Calculated properties

Q: What does r2SCAN+rVV10 give for H2O adsorbate on a dried a-SiO2 slab with strained, exposed Si and 1.4 free OH groups/nm² (not dissociated, surface concentration 0.69E14 cm-2) (remark: one small patch, and a learned potential made the glass; the surface is metastable, as it has a lower form; at best metastable, as a reacted form is lower in r2SCAN+rVV10)?
A: The deformation energy of the surface is 1.33 eV, the deformation energy of the adsorbate is 0.13 eV, the interaction energy of the deformed adsorbate and surface is -2.59 eV, the nonlocal dispersion term of the adsorption energy is -0.11 eV, the zero-point energy change on adsorption is 0.14 eV and the highest harmonic wavenumber of the adsorbate is 3744 cm-1.